First-principles data

TiS3 (titanium trisulphide) (P21/m, #11), cobalt on the titanium site (Co_Ti), 1 in 8 / r2SCAN / total spin moment m_s of the cell 1 μB / largest single-site spin moment (m_max) 1.187 μB
V5Ru (Cmmm, #65) / PBEsol / formation enthalpy -0.2 eV per atom
HfWSi, (100) film, about 10 Å thick, with Zr for the outermost Hf / PBEsol / work function Φ 3.3 eV
Hf6NiSe2 (P-62m, #189) / BLYP / average DOS within approximately ±0.2 eV of the Fermi level 0.567 states/eV per atom
LiZrCu3Au (R3m, #160) / MACE-MPA-0 (machine-learned potential) / formation enthalpy -0.2 eV per atom
Al3BN2P2 (P-4m2, #115), neutral vacant nitrogen site (Va_N), 64-atom cell, from the pure elements / LDA (remark: doubtful: it includes the strain energy of another functional's geometry) / energy of formation 5.5 eV
Nb6Mo5Rh (Immm), (001) surface, 6.8 Å film / HSE12 (remark: doubtful: it includes the strain energy of another functional's geometry) / surface formation energy 3.4 J/m^2
VMn2Co (Fm-3m), (110) surface, 4.0 Å film / LDA (remark: doubtful: it includes the strain energy of another functional's geometry) / surface formation energy 3.2 J/m^2
HfNi2Si2 (I4/mmm), Ru substituting for Hf, 1 in 5 / PBEsol / substitutional energy 3.0 eV
Y2SSeH2 (11-20) surface (P-3m1, #164), 5.6 Å film / PBEsol / surface formation energy 1.2 J/m^2
TiVZn4 (110) surface (P4/mmm, #123), 9.6 Å film / PBEsol (remark: doubtful) / net magnetic moment μ 0.2 μ_B/atom
NiGe (nickel monogermanide) (P4/nmm, #129) / HSE06 (remark: doubtful: it includes the strain energy of another functional's geometry) / formation enthalpy -0.2 eV per atom